Task: estimate the r²SCAN+rVV10 result for the (111) surface of monoclinic dinitrogen tetroxide (P2_1/c, No. 14).
Answer: specific surface energy 0.14 J/m^2

Q: What does r2SCAN give for tetragonal Ca5Ge3 (I4/mcm, No. 140) (remark: only rough, in a semimetal)?
A: The ratio of the second-largest to the largest principal plasma energy is 1.

Task: estimate the HSE06 result for Ga4SiSb2Se (I-42m).
Answer: calculated energy gap 0.84 eV

Q: What does r2SCAN give for monoclinic Sr2(CN2)Cl2 (C2/m, No. 12)?
A: The compression modulus is 46 GPa.

Q: What does r2SCAN give for the (010) surface of Sc5Al2O2 (Imma)?
A: The work function is 2.98 eV.

Q: What does r2SCAN give for tetragonal SmTh3Sn12 (P4/mmm, No. 123)?
A: The shear modulus is 27 GPa and the elastic modulus is 73 GPa.

Q: What does derived from AMSET without the carriers' screening of phonons (r²SCAN's bands fitted to HSE06's, with spin-orbit coupling), and from the phonons' Boltzmann equation (r²SCAN+rVV10) give for orthorhombic barium digermanide (BaGe2) (Pnma, No. 62)?
A: The figure of merit zT at 600 K and optimal electron doping, with κl scaled from its 300 K value is 0.791.

Task: estimate the Boltzmann equation in r²SCAN+D4 result for GeTe (Cmcm) (remark: without scattering by electrons).
Answer: average κ_lat (r2SCAN+vdW, 300 K) 4.2 W/m-K, lowest directional κL at 300 K (r2SCAN, phonon BTE) 0.78 W/m-K and ratio of κL in the most conductive direction to that in the least conductive at 300 K (Boltzmann transport, r²SCAN) 7.66
Experiment gives GeTe (R3m) a thermal conductivity of 8 W/(m K) (300 K).

Q: What does HSE06 give for monoclinic NaVO2F2 (P2/c, No. 13)?
A: The calculated Eg^dir is 4.67 eV.

Q: What does r2SCAN give for orthorhombic Fe2Ni5Ga (Fmmm, No. 69)?
A: The total magnetic moment per atom is 1.04 μB/atom.

Task: estimate the r2SCAN result for tetragonal NdIrSi3 (I4mm, No. 107).
Answer: compression modulus 135 GPa

Task: estimate the r²SCAN+rVV10 result for tetragonal BaSe2S (P-42_1m, No. 113).
Answer: total magnetic moment per atom 0.00 μB/atom

Q: What does r2SCAN give for tetragonal Fe5Ga2Si (P4/mmm, No. 123)?
A: The total magnetic moment per atom is 1.46 μB/atom.

Task: estimate the r²SCAN+DMFT at 600 K with no U on the anions, paramagnetic, from the conductivity under 0.5 eV result for HfTiN (Pmn21) (double counting: following, bands: r2scan, kelvin: 600, wavelength: 633).
Answer: DMFT plasma frequency from the optical conductivity below 0.5 eV 3.91 eV

Task: estimate the r²SCAN+rVV10 result for orthorhombic CsNdMnS3 (Cmcm, No. 63) (remark: 4f moments left out).
Answer: largest local moment 4.02 μB, magnetic polarization J 0.00 T and energetic preference for ferromagnetism over the lowest-lying alternative ordering -70 meV per magnetic atom

Q: What does r²SCAN+rVV10 give for the (010) surface of alpha-praseodymium metaborate?
A: The specific surface energy is 0.86 J/m^2.

Task: estimate the the Boltzmann equation for a metal (r²SCAN, scaled by Ziman's formula, with PBEsol's spin-orbit correction) result for tetragonal Ta3Te2 (I4/mmm, No. 139).
Answer: phonon-limited resistivity at 77 K from the Ziman formula (r2SCAN, including any spin-orbit correction) 8.47 μΩ-cm

Q: What does r²SCAN+rVV10 give for the (114) surface of tetragonal GaSn2Bi (I-42d, No. 122)?
A: The specific surface energy is 0.64 J/m^2.

Q: What does r2SCAN give for spinel ZnSc2Se4?
A: The average volume per atom is 23.8 A^3/atom.

Q: What does Meep, on r²SCAN give for orthorhombic Rh2Se3 (Pbcn, No. 60)?
A: The wire-grid polarizer extinction ratio at 365 nm is 35.8 dB and the wire grid polarizer transmission (365 nm) is 65 %.

Q: What does r2SCAN give for the (110) surface of orthorhombic HfNb5 (Cmmm, No. 65)?
A: The specific surface energy is 2.22 J/m^2.

Task: estimate the r2SCAN result for the (21-30) surface of hexagonal Sc6RhTe2 (P-62m, No. 189).
Answer: specific surface energy 0.94 J/m^2

Task: estimate the r2SCAN result for LaFeSi (P4/nmm).
Answer: C*ab 1, L* colour parameter 73, CIE a* 0.00, b* value 1.4, plasma energy (minimum over polarisation directions) 1.84 eV and ratio of the second-largest to the largest principal plasma energy 0.86

Q: What does r2SCAN give for the (30-2) surface of triclinic SiTeS (P-1, No. 2)?
A: The specific surface energy is 0.05 J/m^2.

Q: What does r2SCAN give for orthorhombic Y3ZnS2 (Immm, No. 71)?
A: The average volume per atom is 22.4 A^3/atom.

Q: What does r²SCAN+rVV10 give for the (51-2) surface of monoclinic AgZnInSe3 (Cm, No. 8)?
A: The specific surface energy is 0.49 J/m^2.

Q: What does r²SCANh give for monoclinic Ag2ZnSiTe3S (Cm, No. 8)?
A: The average volume per atom is 27.3 A^3/atom.

Q: What does r2SCAN give for rhombohedral lutetium carbodiimide (Lu2(CN2)3) (R-3c, No. 167)?
A: The κph,a (300 K, r2SCAN BTE) is 2.75 W/m-K, the BTE-calculated b-direction phonon thermal conductivity κph at 300 K in r2SCAN is 2.75 W/m-K, the r2SCAN BTE lattice thermal conductivity along c at 300 K is 4.68 W/m-K, the thermal-conductivity-weighted median phonon mean free path at 300 K from r2SCAN BTE calculations is 17.5 nm, the mean κ_lat at 300 K with no phonon–isotope scattering (r2SCAN phonon BTE) is 3.39 W/m-K and the four-phonon scattering fraction for heat-carrying modes at 300 K from the Boltzmann transport equation with r2SCAN is 38.0 %.

Task: estimate the Meep, on r²SCAN result for Hf3CS3 (R3m).
Answer: wire-grid polarizer extinction ratio at 365 nm 19.2 dB and wire grid polarizer transmission (365 nm) 68 %

Q: What does r2SCAN give for hexagonal ScZr7 (P-6m2, No. 187) (spin-orbit: if heavy)?
A: The ρph(300 K) along the best-conducting direction (r2SCAN, SOC-corrected where applicable) is 41.16 μΩ-cm, the r2SCAN electrical resistivity anisotropy ratio (max/min, including any SOC correction) is 1.08, the phonon-limited resistivity at 77 K from the Ziman formula (r2SCAN, including any spin-orbit correction) is 7.28 μΩ-cm, the relative increase in electron-phonon resistivity with temperature at 300 K in r²SCAN (spin-orbit correction included, if any) is 0.355 % per K, the electron Drude lifetime τD at T = 300 K from r2SCAN, with spin–orbit correction if any is 9.8 fs and the plasma frequency (r2SCAN, with any SOC correction) is 3.44 eV.

Task: estimate the r2SCAN result for hexagonal SrIr6B4 (P6/mmm, No. 191).
Answer: r²SCAN fraction of the positive part of CTE(300 K) compensated by modes with γi < 0 0.00 % and mean linear thermal expansion coefficient at 300 K within the full quasi-harmonic approximation (r2SCAN) 6.6 ×10⁻⁶ K⁻¹

Task: estimate the r²SCAN+rVV10 result for the (0001) surface of rhombohedral KCu4As2 (R-3m, No. 166).
Answer: specific surface energy 0.63 J/m^2